Crystal & Functional & Remark & Transition-state enthalpy at 298 K (relative to the separated reactants, singlet path, step 1 of 2) [kJ/mol] \\
\hline
the gas-phase protolysis Pt(MeCp)(CH3)2I + HI → Pt(MeCp)(CH3)I2 + CH4 & PW6B95-D3(BJ)//ωB97X-D3(BJ) & the same calculation in ωB97M-V missed its lab check on activation energies; a run didn't converge & 91.2 \\